DFT results

Task: estimate the r2SCAN+rVV10 result for P63/mmc Pt2B(0001) on P42/mnm TiO2(110) (remark: this method failed a lab check: work of separation).
Answer: work of separation 0.834 J/m²

Task: estimate the HSE06 + SOC result for Mg0.375Cd0.125Zn0.5O/Cd0.125Zn0.875O on GaN(10−10) (remark: this method failed a lab check: barrier for holes).
Answer: hole barrier from the first layer into the second -0.411 eV

Task: estimate the r2SCAN+rVV10 result for rhombohedral zinc metatitanate (10-14) on tetragonal copper gallium sulfide (110).
Answer: work of separation 0.946 J/m², shortest distance across 1.88 Å and interface dipole -0.452 eV

Q: What does r2SCAN+rVV10 with HSE06 band edges give for R-3 Ba2BiSbO6(11-20) on P63/mmc WSe2(0001)?
A: The valence offset (film less substrate) is -0.617 eV and the conduction offset (film less substrate) is 0.669 eV.

Task: estimate the r2SCAN+rVV10 result for orthorhombic Cu2CdSiS4(110) on cubic cuprous oxide (111).
Answer: work of separation 0.993 J/m², shortest distance across 2.05 Å and interface dipole -0.0415 eV

Task: estimate the r2SCAN+rVV10 result for tetragonal zirconium germanate (001) on cubic tin telluride (100).
Answer: work of separation 0.374 J/m², shortest distance across 2.29 Å and interface dipole -0.121 eV

Task: estimate the r2SCAN+rVV10 result for cubic boron nitride (110) on tetragonal niobium dioxide (100).
Answer: work of separation 0.946 J/m², shortest distance across 1.46 Å and interface dipole 1.29 eV

Task: estimate the r2SCAN+rVV10 with HSE06 band edges result for lead iodide monolayer/tantalum(110) (remark: the sheet didn't stay whole; this method failed a lab check: a barrier's change between two contacts, against spectra).
Answer: hole barrier 1.63 eV